DFT results

Calculations on oxygen interstitial impurity at the Σ75 asymmetric boundary in bcc molybdenum ((3 -4 0)/(2 -11 10), 52.2° misorientation) (MLIP stability rank 27/142 (rank 1 most stable), solute coverage 0.67 atoms/nm²) with RPBE (remark: not checked against measurements; the solute changed the boundary's structure) yield a segregation energy from its most stable site in bulk Mo (negative if bound) of -2.38 eV.